Calculated properties

Crystal	Space group	Case	Functional	Remark	Result
CuInTe2	I-42d	Bi substituting for Te, 12.5% Bi	PBEsol	-	calculated highest occupied to lowest unoccupied eigenvalue gap 0.000 eV
orthorhombic Mg2Ba2SiGe	Pmc2_1, orthorhombic	-	r2SCAN	doubtful: the gap is so narrow that the bands may be inverted	conduction-band effective mass 2.08 m_e
tetragonal PbSnPd4Sc4	P4/m, tetragonal	-	LDA	-	mean density of states in a window of roughly ±0.4 eV centred on EF 0.533 states/eV per atom
(0001) hexagonal PtFe3 surface	P6_3/mmc, hexagonal	14.9 Å film	r2SCAN	-	calculated band gap Eg 0.00 eV
Ba2NiF6	-	(0001) film, about 9 Å thick (on the ordered crystal's own axes), with Sr for the outermost Ba	r2SCAN	-	electron affinity χ 1.56 eV
tetragonal NiZrHf2	P4/mmm, tetragonal	-	LDA	doubtful: it includes the strain energy of another functional's geometry	enthalpy of formation -0.22 eV atom⁻¹
cubic Gd2SrO4	Fd-3m, cubic	Y(Sr), 1 in 4	HSE06	-	calculated largest Eg near the Fermi energy 4.638 eV; calculated highest occupied to lowest unoccupied eigenvalue gap 0.000 eV
Rh5Ni4	I4/mmm	(001) surface, 7.3 Å film	HSE06	doubtful	workfunction 4.42 eV
cubic VMg3O4	Pm-3m, cubic	neutral Vac(O) (next to 6 Mg), 32-atom cell	r2SCAN	-	mean outward displacement of first-shell atoms from the defect site 0.016 angstrom; maximum host-atom displacement 0.021 angstrom
Ba4Au3Zn	Pmm2	neutral Au-on-Zn antisite, 32-atom cell	r2SCAN	-	mean density of states in a window of roughly ±0.4 eV centred on EF 0.739 states/eV per atom
spinel ZnGa2O4	Fd-3m	Hf substituting for Zn, 12.5% Hf	PBEsol	-	calculated largest Eg near the Fermi energy 2.271 eV; calculated highest occupied to lowest unoccupied eigenvalue gap 0.000 eV
Pb3SSeTe	C2/m	P substituting for S, 1 in 6	r2SCAN	-	calculated largest Eg near the Fermi energy 0.651 eV; calculated highest occupied to lowest unoccupied eigenvalue gap 0.000 eV
rhombohedral Cu2Co5	R-3m, rhombohedral	-	PBEsol	-	shear sound speed (polycrystalline) 3.214 km/s; Debye temperature from elastic wave velocities 485.8 K
TiPtS3Se	Cm	neutral Ti vacancy, 36-atom cell	HSE06+D3(BJ)	-	calculated largest Eg near the Fermi energy 0.599 eV; calculated highest occupied to lowest unoccupied eigenvalue gap 0.474 eV
tetragonal GaBa3O5	I4/mcm, tetragonal	N(O) (14-fold site), 1 in 20	HSE06	-	mean density of states in a window of roughly ±0.4 eV centred on EF 0.683 states/eV per atom
Be17Zr2	R-3m	Y substituting for Zr, 1 in 4	vdW-DF3-opt1	doubtful: it includes the strain energy of another functional's geometry	ΔE_sub 0.96 eV